DFT results

SbS (space group P-3m1), Sn substituting for Sb (site 2 of 3), 1 in 24
functional: rVV10
calculated gap between filled and empty levels: 0.000 eV

D019 trititanium aluminide, Mg_{Al}, 1 out of 6
functional: HSE06
calculated gap between filled and empty levels: 0.000 eV

PtSn2TiS8 (space group P-3m1), Sb_{S} (site 2 of 4), 1 out of 24
functional: HSE06+D3(BJ)
calculated gap between filled and empty levels: 0.000 eV

Ga2Al2P3Sb (space group P3m1), Ge substituting for Al (next to 3 P and 1 Sb), 25% Ge
functional: PBE0
calculated gap between filled and empty levels: 0.000 eV

SnHgK2Se4 (space group I-42m), Bi_{Hg}, 1 out of 4
functional: HSE06
remark: doubtful: a missing or small moment may come from starting with too little spin, or none
calculated gap between filled and empty levels: 0.000 eV

ZnLiNaTe2 (space group P3m1), Hg_{Na}, 1 out of 9
functional: HSE06
calculated gap between filled and empty levels: 0.363 eV

CaSr2BaTe4 (space group P2/m), Cl_{Te} (next to 2 Ba, 1 Ca and 3 Sr), 1 out of 16
functional: HSE06
calculated gap between filled and empty levels: 0.000 eV

ε-FeSi (space group P213), Ni substituting for Fe, 1 in 16
functional: WC
calculated gap between filled and empty levels: 0.000 eV

SnCdK2 (space group Cmcm)
functional: SCAN+rVV10
calculated gap between filled and empty levels: 0.104 eV

In2AsBi (space group P-4m2), P_{Bi}, 1 out of 8
functional: r2SCAN+SOC
calculated gap between filled and empty levels: 0.000 eV

Mn2CrSbO6 (space group P2_1/c), neutral Vac_{Mn}, 40-atom supercell
functional: HSE06
remark: not the ground state
calculated gap between filled and empty levels: 1.541 eV
net spin moment of the cell: 45 μB
largest spin moment on one atom: 4.405 μB

cinnabar cadmium telluride (space group P3_121), Se_{Te}, 1 out of 12
functional: PBEsol
calculated gap between filled and empty levels: 0.048 eV

Gd2Sn2O7 (gadolinium stannate) (space group Fd-3m), C_{O} (next to 4 Gd), 1 out of 28
functional: HSE06
calculated gap between filled and empty levels: 0.000 eV
net spin moment of the cell: 58 μB
largest spin moment on one atom: 6.888 μB

MnBaS2O8 (space group R-3), neutral Mn_{i}, 36-atom supercell
functional: HSE06
remark: doubtful: two programs disagree under PBEsol
calculated gap between filled and empty levels: 3.635 eV
net spin moment of the cell: 20 μB

Hf2BiNaO6 (space group C2/m), neutral Vac_{O} (2-fold site), 30-atom supercell
functional: PBEsol
calculated gap between filled and empty levels: 1.288 eV

Li3UO4 (space group I4/mmm)
functional: r2SCAN0
calculated gap between filled and empty levels: 4.790 eV
largest spin moment on one atom: 1.098 μB

GaIn4PSb4 (space group Cm)
functional: BEEF-vdW
calculated gap between filled and empty levels: 0.129 eV

In5GaN6 (space group P2), neutral H interstitial, 24-atom cell
functional: r2SCAN
calculated gap between filled and empty levels: 0.000 eV

Pb2Mg2K3Cs (space group Pm), Tl_{Pb} (7-fold site), 12.5% Tl-doped
functional: HSE06
remark: doubtful
calculated gap between filled and empty levels: 0.000 eV

rocksalt tin(II) telluride, S_{Te}, 6.25% S-doped
functional: r2SCANh
remark: doubtful: the cells may differ in a second way, such as a distortion that only some of them made, so their differences needn't come from the stated change
calculated gap between filled and empty levels: 0.485 eV

AlGa3N2P2 (space group P3m1), Se_{N} (next to 1 Al and 3 Ga), 1 out of 8
functional: SCAN
calculated gap between filled and empty levels: 0.000 eV